Task: estimate the r²SCAN with HSE06 band edges result for an O_C center in zinc-blende silicon carbide (best-case growth conditions for incorporation, μ_O = -4.53 eV and μ_C = -0.59 eV with the elemental standard states as zero) (remark: not checked against measurements).
Answer: defect formation energy ΔHD,q (q = +2, EF = EV) -0.63 eV, defect formation energy ΔHD,q (q = +1, EF = EV) 1.29 eV and ΔHf (EF = E_VBM + Eg/2) 1.59 eV

Task: estimate the r²SCAN+rVV10 with HSE06 band edges result for an Oᵢ center in 2H-molybdenum diselenide (optimal growth conditions for doping, O at -2.11 eV on a chemical-potential scale where the pure element is 0) (remark: a lower state may be missing; the defect may not keep this charge in a larger cell; not checked against measurements).
Answer: defect formation energy ΔHD,q (q = +1, EF = EV) 3.04 eV and defect formation energy ΔHD,q (q = -2, EF = EV) 5.36 eV